We ran r2SCAN + one-dimensional multiphonon theory with HSE06 coupling on a titanium atom occupying a gallium lattice site adjacent to an oxygen-site vacancy in beta-gallium oxide (on the Ga site with 6 O neighbours at a mean 2.00 Å and the O site with 4 Ga neighbours at a mean 2.01 Å, net spin 0 μB at charge +3 and 1 μB at charge +2) (remark: one charge is never the lowest (negative U); the pair isn't bound at some charges; from an extrapolated curve; other routes probably dominate; such values missed their lab check badly, and real capture can be far faster) and found that its electron capture cross-section σn at 300 K via direct multiphonon emission, defect charge q = +3 before capture is 5.6e-17 cm².

We ran r2SCAN + one-dimensional multiphonon theory with HSE06 coupling on an iron atom occupying a gallium lattice site in zinc blende gallium arsenide (space group F-43m) (net spin 5 μB at charge 0 and 4 μB at charge -1) (remark: other routes probably dominate; such values missed their lab check badly, and real capture can be far faster) and found that its electron capture cross-section σn at 300 K via direct multiphonon emission, defect charge q = 0 before capture is 6.2e-23 cm² and its direct multiphonon hole capture cross-section at 300 K, charge state -1 is 1.1e-21 cm².

When O on N's site next to interstitial O in beta-Si3N4 (space group P63/m) (on the N site with 3 Si neighbours at a mean 1.73 Å, net spin 1 μB at charge 0 and 0 μB at charge -1) is calculated with DD-r2SCAN + one-dimensional multiphonon theory with HSE06 coupling (remark: from an extrapolated curve; near or past the s-wave limit, so it only shows fast capture; such values missed their lab check badly, and real capture can be far faster), the direct multiphonon hole capture cross-section at 300 K, charge state -1 is 2.2e-13 cm².

We ran HISS + one-dimensional multiphonon theory with HSE06 coupling on Ca on Ga's site next to a vacancy of Ga in wurtzite GaN (space group P63mc) (net spin 1 μB at charge -1 and 2 μB at charge -2, in a metastable form at charge -2) (remark: one charge is never the lowest (negative U); the pair isn't bound at some charges; such values missed their lab check badly, and real capture can be far faster) and found that its electron capture cross-section σn at 300 K via direct multiphonon emission, defect charge q = -1 before capture is 1.2e-16 cm².

We ran r2SCAN + one-dimensional multiphonon theory with HSE06 coupling on a selenium-site vacancy in 2H-tungsten diselenide (space group P63/mmc) (net spin 0 μB at charge 0 and 1 μB at charge -1) (remark: from an extrapolated curve; such values missed their lab check badly, and real capture can be far faster) and found that its electron capture cross-section σn at 300 K via direct multiphonon emission, defect charge q = 0 before capture is 3.1e-15 cm².

When a sulfur substitutional adjacent to a tin substitutional in α-germanium (net spin 0 μB at charge +2 and 1 μB at charge +1) is calculated with r2SCAN + one-dimensional multiphonon theory with HSE06 coupling (remark: depends on the cell's size; other routes probably dominate; such values missed their lab check badly, and real capture can be far faster), the direct multiphonon hole capture cross-section at 300 K, charge state +1 is 3.8e-17 cm².

We ran HISS + one-dimensional multiphonon theory with HSE06 coupling on a gallium antisite on the zinc site adjacent to an indium-site vacancy in IGZO (InGaZnO4) (space group P2/m) (with its cations ordered, on the In site with 6 O neighbours at a mean 2.19 Å, net spin 2 μB at charge 0 and 1 μB at charge -1) (remark: one charge is never the lowest (negative U); the same atoms are lower as another defect; other routes probably dominate; such values missed their lab check badly, and real capture can be far faster) and found that its direct multiphonon hole capture cross-section at 300 K, charge state -1 is 1.9e-15 cm².

When a silicon atom occupying a boron lattice site in h-boron nitride (net spin 0 μB at charge +1 and 1 μB at charge 0) is calculated with r2SCAN + one-dimensional multiphonon theory with HSE06 coupling (remark: one vibration describes it poorly; from an extrapolated curve; near or past the s-wave limit, so it only shows fast capture; such values missed their lab check badly, and real capture can be far faster), the electron capture cross-section σn at 300 K via direct multiphonon emission, defect charge q = +1 before capture is 2.9e-13 cm².

When a vacancy of C next to interstitial H in 4H-SiC (space group P63mc) (on the quasi-cubic site of C, net spin 0 μB at charge +1 and 1 μB at charge 0) is calculated with r2SCAN + one-dimensional multiphonon theory with HSE06 coupling (remark: other routes probably dominate; such values missed their lab check badly, and real capture can be far faster), the direct multiphonon hole capture cross-section at 300 K, charge state 0 is 2.6e-20 cm².

When a silicon atom occupying an aluminum lattice site adjacent to an interstitial hydrogen atom in corundum (alumina) (net spin 1 μB at charge +1 and 0 μB at charge 0, in a metastable form at charge +1) is calculated with HISS + one-dimensional multiphonon theory with HSE06 coupling (remark: one charge is never the lowest (negative U); other routes probably dominate; such values missed their lab check badly, and real capture can be far faster), the electron capture cross-section σn at 300 K via direct multiphonon emission, defect charge q = +1 before capture is 1.4e-15 cm².

When N on O's site next to Ta on Hf's site in monoclinic HfO2 (space group P21/c) (on the O site with 4 Hf neighbours at a mean 2.20 Å, net spin 1 μB at charge -1 and 2 μB at charge -2) is calculated with HISS + one-dimensional multiphonon theory with HSE06 coupling (remark: the pair isn't bound at some charges; such values missed their lab check badly, and real capture can be far faster), the electron capture cross-section σn at 300 K via direct multiphonon emission, defect charge q = -1 before capture is 1.5e-18 cm².

We ran r2SCAN + one-dimensional multiphonon theory with HSE06 coupling on Pt on Si's site next to Se on Si's site in diamond cubic Si (space group Fd-3m) (net spin 1 μB at charge +1 and 2 μB at charge 0) (remark: the spin is unsure; from an extrapolated curve; other routes probably dominate; such values missed their lab check badly, and real capture can be far faster) and found that its electron capture cross-section σn at 300 K via direct multiphonon emission, defect charge q = +1 before capture is 1.8e-15 cm² and its direct multiphonon hole capture cross-section at 300 K, charge state 0 is 7.7e-24 cm².

When an oxygen-site vacancy adjacent to an interstitial hydrogen atom in HZO (HfZrO4) (space group Pc) (on the O site with 2 Hf + 2 Zr neighbours at a mean 2.19 Å, net spin 1 μB at charge 0 and 0 μB at charge -1, in a metastable form at charge 0) is calculated with r2SCAN + one-dimensional multiphonon theory with HSE06 coupling (remark: one charge is never the lowest (negative U); one vibration describes it poorly; near or past the s-wave limit, so it only shows fast capture; such values missed their lab check badly, and real capture can be far faster), the electron capture cross-section σn at 300 K via direct multiphonon emission, defect charge q = 0 before capture is 2.6e-14 cm².

We ran r2SCAN + one-dimensional multiphonon theory with HSE06 coupling on a technetium atom occupying a zirconium lattice site in monoclinic zirconia (space group P21/c) (net spin 0 μB at charge +3 and 1 μB at charge +2) (remark: the host also self-traps holes; other routes probably dominate; the repulsion is overstated; such values missed their lab check badly, and real capture can be far faster) and found that its direct multiphonon hole capture cross-section at 300 K, charge state +2 is 6.8e-23 cm².

When a germanium atom occupying a hafnium lattice site in hafnium silicate (HfSiO4) (space group I41/amd) (net spin 1 μB at charge +1 and 0 μB at charge 0) is calculated with DD-r2SCAN + one-dimensional multiphonon theory with HSE06 coupling (remark: the carrier moves to other atoms on the way, and a lower barrier may exist; other routes probably dominate; such values missed their lab check badly, and real capture can be far faster), the direct multiphonon hole capture cross-section at 300 K, charge state 0 is 1.5e-17 cm².

When a copper atom occupying an yttrium lattice site in cubic yttrium oxide (space group Ia-3) (on the Y site with 6 O neighbours at a mean 2.28 Å, net spin 1 μB at charge -1 and 0 μB at charge -2) is calculated with r2SCAN + one-dimensional multiphonon theory with HSE06 coupling (remark: it has rearranged away from the named sites; depends on where the coupling is taken; such values missed their lab check badly, and real capture can be far faster), the electron capture cross-section σn at 300 K via direct multiphonon emission, defect charge q = -1 before capture is 5.2e-17 cm².

When Sb on N's site in wurtzite AlN (space group P63mc) (net spin 2 μB at charge +2 and 1 μB at charge +1) is calculated with HSE06 + one-dimensional multiphonon theory (remark: the spin is unsure; from an extrapolated curve; other routes probably dominate; such values missed their lab check badly, and real capture can be far faster), the direct multiphonon hole capture cross-section at 300 K, charge state +1 is 8.8e-23 cm², the direct multiphonon hole capture cross-section at 150 K, charge state +1 is 7.3e-24 cm², the direct multiphonon hole capture cross-section at 450 K, charge state +1 is 3.8e-22 cm², the Cp (300 K, direct multiphonon capture, defect charge q = +1 before capture) is 8.2e-16 cm³/s and the local Arrhenius activation energy of the cross-section for capturing a hole at charge +1, near 300 K is 0.09 eV.

When Sn on Si's site next to interstitial H in α-quartz SiO2 (space group P3221) (net spin 0 μB at charge +1 and 1 μB at charge 0) is calculated with r2SCAN + one-dimensional multiphonon theory with HSE06 coupling (remark: depends on where the coupling is taken; such values missed their lab check badly, and real capture can be far faster), the direct multiphonon hole capture cross-section at 300 K, charge state 0 is 2.5e-19 cm².

We ran HSE06 + one-dimensional multiphonon theory on a zinc atom occupying an indium lattice site adjacent to an indium-site vacancy in bixbyite indium oxide (space group Ia-3) (on the In site with 6 O neighbours at a mean 2.18 Å and the In site with 6 O neighbours at a mean 2.19 Å, net spin 3 μB at charge +1 and 2 μB at charge 0) (remark: the same atoms are lower as another defect; the spin is unsure; the carrier changes its orbital on the way; the host also self-traps holes; from an extrapolated curve; near or past the s-wave limit, so it only shows fast capture; such values missed their lab check badly, and real capture can be far faster) and found that its direct multiphonon hole capture cross-section at 300 K, charge state 0 is 1.3e-14 cm², its direct multiphonon hole capture cross-section at 150 K, charge state 0 is 2.1e-14 cm², its direct multiphonon hole capture cross-section at 450 K, charge state 0 is 8.9e-15 cm², its Cp (300 K, direct multiphonon capture, defect charge q = 0 before capture) is 6.6e-08 cm³/s and its local Arrhenius activation energy of the cross-section for capturing a hole at charge 0, near 300 K is -0.02 eV.

When an oxygen-site vacancy in zirconium silicate (ZrSiO4) (space group I41/amd) (net spin 1 μB at charge -1 and 0 μB at charge -2, in a metastable form at charge -1) is calculated with DD-r2SCAN + one-dimensional multiphonon theory with HSE06 coupling (remark: the spin is unsure; a lower electronic state was found; the repulsion is overstated; such values missed their lab check badly, and real capture can be far faster), the electron capture cross-section σn at 300 K via direct multiphonon emission, defect charge q = -1 before capture is 9.6e-19 cm².

When Mn on Al's site in rhombohedral LaAlO3 (space group R-3c) (net spin 3 μB at charge +1 and 4 μB at charge 0) is calculated with DD-r2SCAN + one-dimensional multiphonon theory with HSE06 coupling (remark: the carrier changes its orbital on the way; such values missed their lab check badly, and real capture can be far faster), the direct multiphonon hole capture cross-section at 300 K, charge state 0 is 8.5e-21 cm².

When Pt on C's site in C (space group Fd-3m) (net spin 0 μB at charge +2 and 1 μB at charge +1) is calculated with r2SCAN + one-dimensional multiphonon theory with HSE06 coupling (remark: the carrier changes its orbital on the way; other routes probably dominate; such values missed their lab check badly, and real capture can be far faster), the direct multiphonon hole capture cross-section at 300 K, charge state +1 is 2.9e-22 cm².

We ran HSE06 + one-dimensional multiphonon theory on a cobalt atom occupying a titanium lattice site in tetragonal strontium titanate (space group I4/mcm) (net spin 1 μB at charge 0 and 2 μB at charge -1, in a metastable form at charge -1) (remark: the spin is unsure; a lower electronic state was found; depends on the cell's size; may include a distortion of the host itself; depends on where the coupling is taken; such values missed their lab check badly, and real capture can be far faster) and found that its electron capture cross-section σn at 300 K via direct multiphonon emission, defect charge q = 0 before capture is 4e-18 cm², its electron capture cross-section σn at 150 K via direct multiphonon emission, defect charge q = 0 before capture is 2.2e-18 cm², its electron capture cross-section σn at 450 K via direct multiphonon emission, defect charge q = 0 before capture is 8.6e-18 cm², its Cn (300 K, direct multiphonon capture, defect charge q = 0 before capture) is 4.5e-11 cm³/s and its activation energy of the electron capture cross-section near 300 K, charge state 0 is 0.04 eV.

We ran DD-r2SCAN + one-dimensional multiphonon theory with HSE06 coupling on an indium atom occupying a zinc lattice site adjacent to an interstitial hydrogen atom in wurtzite zinc oxide (space group P63mc) (net spin 1 μB at charge +1 and 0 μB at charge 0, in a metastable form at charge +1) (remark: one charge is never the lowest (negative U); the pair isn't bound at some charges; near or past the s-wave limit, so it only shows fast capture; such values missed their lab check badly, and real capture can be far faster) and found that its electron capture cross-section σn at 300 K via direct multiphonon emission, defect charge q = +1 before capture is 4.4e-13 cm².